DFT results

Y$_8$CAs$_3$Se$_4$ (space group R-3m)
functional: r²SCAN
formation enthalpy: -1.82 eV per atom

C$_{16}$H$_{20}$CoMo$_6$N$_6$O$_{22}$ (space group P-1)
functional: r2SCAN+rVV10
onset of opposite-spin states below the top of the valence band: 0.58 eV
conduction band edge splitting ΔE$_c$ between spin channels: 0.11 eV

HgBeS2 (space group Pna21)
functional: r²SCAN
hole effective mass along [100]: 0.71 m₀
m$_h$* (∥ b): 1.2 m₀
c-axis hole mass m$_h$,c: 1.7 m₀

Ba$_2$ZnBiP (space group P2$_1$/m)
functional: r2SCAN+rVV10
rigidity modulus: 17.8 GPa
Young modulus: 45.1 GPa
Poisson's coefficient ν: 0.27
D$_{calc}$: 5.58 g cm⁻³
K: 31.2 GPa
A$_U$: 0.67

Ag5Ga4Sn (space group C2/m)
functional: r²SCAN
L*: 93
CIE a*: 0.00
b* value: 2
CIELAB chroma: 2

SrHgCd (space group P-6m2)
functional: r²SCAN
resistivity–mean free path product along the worst axis: 16.2 ×10⁻¹⁶ Ω m²

Pr3BiO7 (space group Cmcm)
functional: r²SCAN
m*$_{DOS}$ (electrons): 0.70 m₀
effective density of states in the conduction band at 300 K: 1.5e+19 cm⁻³
energy difference between the first and second conduction bands: 1.02 eV
effective mass (holes): 2.0 m₀
m$_h$* (DOS): 2.8 m₀
valence band effective density of states N$_v$ at 300 K: 1.1e+20 cm⁻³

nickel phosphate (space group P2$_1$/c)
functional: r2SCAN+U
splitting between the top valence band and the next same-spin band: 0.01 eV